Li2ThBr2I4 [C2/m] by PET-MAD-S 1.6 (machine-learned potential) (remark: without LO-TO splitting) → highest zone-center phonon 270 cm-1
Hf2TaSn [Cmcm, no. 63] by MACE-MPA-0 (machine-learned potential) → shear modulus (Hill average) 44.69 GPa, Young's modulus (Hill average) 121.3 GPa, Poisson's ratio (Hill average) 0.357, longitudinal speed of sound in a polycrystal 3.875 km/s, transverse speed of sound in a polycrystal 1.828 km/s, elastic Debye temperature 224.2 K
MgCdAl4O8 [F-43m, no. 216] by DFT-r2SCAN → static dielectric constant 8.6
Cd3S2Se [Immm] by rVV10 → formation energy -0.59 eV/atom
NiAuIn4 [P4/mmm, no. 123] by vdW-DF-cx → volume 21.5 Å³/atom
HfNbN2 [Pmm2, no. 25] by TM → volume 11.3 Å³/atom
HgPdAu6 [I4/mmm, no. 139] by DFT-HSE06 → lowest optical phonon at the zone centre (negative if imaginary) 54.90 cm⁻¹
Nb3CuN [Pm-3m, no. 221] by rMS-RPBEl → volume 14.7 Å³/atom
CdHfN2 [I-42d] by AM05 → computed smallest direct gap 2.118 eV
Y4SbS3 [Cmmm, no. 65] by DFT (LDA) → volume 21.9 Å³/atom
Sc3Sb2S [P-3m1, no. 164] by DFT-PBEsol → bulk modulus 81 GPa
Sr3AgPd2Zn3Ga3 [Cm, no. 8] by DFT-r2SCAN → density of states within about 0.4 eV of the Fermi level 0.425 states/eV per atom, highest zone-centre vibration of the computed cell 214.0 cm⁻¹
ZrIrSb [F-43m, no. 216] by PBEsol on HSE06 bands with spin–orbit coupling → electron mobility at 300 K (mean over directions) 89.52 cm²/(V s), hole mobility at 300 K (mean over directions) 180.9 cm²/(V s)
3R-MoS2 [R3m, no. 160], uniaxial [1-100] strain of -2% by PBE0 → computed smallest direct gap 3.127 eV
InAl4N4As [R3m, no. 160] by MS2 (remark: doubtful) → density of states within about 0.2 eV of the Fermi level 0.096 states/eV per atom
YSn [Cmcm, no. 63] by DFT-r2SCAN → density of states within about 0.2 eV of the Fermi level 0.502 states/eV per atom, mean Fermi velocity 5.051 10⁵ m/s
Ba2GaO3Cl [P4/nmm], on the lattice of Ba2InO3Cl by DFT-r2SCAN → lowest optical phonon at the zone centre (negative if imaginary) -167.3 cm⁻¹, mean electronic relative permittivity 3.957, long-wavelength refractive index (mean over directions) 1.989, birefringence (extraordinary less ordinary index) -0.124
Zr2TiS3H3Cl3 [Cm, no. 8] by rev-vdW-DF2 → hole mass (harmonic mean over directions) 0.924 m_e
B2 MgSc by DFT-HSE06 → density of states within about 0.4 eV of the Fermi level 0.774 states/eV per atom
CaRhZn2 [R3m] by DFT-HSE06 → lowest optical phonon at the zone centre (negative if imaginary) 69.35 cm⁻¹
AlBP2 [Pmn21, no. 31], uniaxial [001] strain of +1.6% by DFT-r2SCAN → volume 15.9 Å³/atom
AlB2-type TaB2 [P6/mmm] by DFT-PBEsol → formation energy -0.71 eV/atom [measured: formation enthalpy = -209.3 kJ/mol (hexagonal)]
In2GaAl2Sb5 [R3m], at 1 GPa by HSE12 → computed band gap 0.89 eV
CH2ClF [P21, no. 4] by PBEsol+D3 (remark: without LO-TO splitting) → highest zone-center phonon 3061 cm-1
zinc-blende CdTe [F-43m], +0.5% uniaxial strain along [111] by DFT-PBEsol → computed band gap 0.61 eV [measured: unstrained CdTe (zinc blende, F-43m): band gap = 1.5 eV]
RbCdInI6 [P312] by DFT-r2SCAN → computed smallest direct gap 2.200 eV
Sn6Si3Ge [R3m] by N12 → computed band gap 0.00 eV
WCu [P4/mmm] by PET-OMat-S (machine-learned potential) → volume 14.1 Å³/atom
LaHfP2 [R-3m, no. 166], lattice parameters set to SrHfP2 values by DFT-r2SCAN → mean distance to the nearest neighbour 2.768 Å, mean distance from the La site to its 6 nearest neighbours 2.994 Å
Ta3Mo [P4/mmm, no. 123] by vdW-DF3-opt1 → density of states within about 0.4 eV of the Fermi level 1.112 states/eV per atom
hexagonal MoP, +1.5% shear, axes [11-20] and [1-100] by DFT-PBEsol → density of states within about 0.2 eV of the Fermi level 0.388 states/eV per atom, mean Fermi velocity 6.238 10⁵ m/s, Drude plasma energy (mean over directions) 5.559 eV, resistivity times mean free path, ρλ (mean over directions) 10.95 10⁻¹⁶ Ω m², energy relative to the unstrained cell 1.167 meV/atom, shear stress 1.741 GPa
Ni2Al [I4/mmm] by DFT-PBEsol → density of states within about 0.2 eV of the Fermi level 0.656 states/eV per atom, mean Fermi velocity 3.732 10⁵ m/s, Drude plasma energy (mean over directions) 5.611 eV, Drude plasma energy (in the basal plane) 5.487 eV, Drude plasma energy (along c) 5.853 eV, resistivity times mean free path, ρλ (mean over directions) 7.340 10⁻¹⁶ Ω m²